Relaxed structures from a DFT study of the gas-phase oxidative addition Rh(hfac)(CO)2 + CH3OH → RhH(CH3O)(hfac)(CO)2; hfac: hexafluoroacetylacetonate

They can include metastable forms and fragments. Learned potentials proposed many of the starting structures.

A free molecule (8 C, 6 F, 5 H, 5 O and 1 Rh atoms, singlet), relaxed in ωB97X-D3(BJ):
25
pbc="F F F"
Rh 1.015 1.057 -0.887
C -0.271 2.607 1.188
H -1.231 2.484 0.651
H 0.156 3.59 0.904
H -0.494 2.638 2.27
O 0.621 1.544 0.967
C 1.344 0.495 -2.735
O 1.497 0.204 -3.816
C 2.697 1.861 -0.586
O 3.677 2.37 -0.349
H 0.586 2.423 -1.418
O 1.544 -0.864 -0.032
C 0.678 -1.612 0.461
C -0.727 -1.513 0.381
H -1.326 -2.264 0.889
C -1.386 -0.539 -0.361
O -0.924 0.432 -1.03
C -2.928 -0.597 -0.451
F -3.453 -1.62 0.241
F -3.458 0.539 0.028
F -3.309 -0.729 -1.732
C 1.277 -2.839 1.195
F 0.37 -3.489 1.943
F 1.759 -3.708 0.287
F 2.283 -2.468 1.993
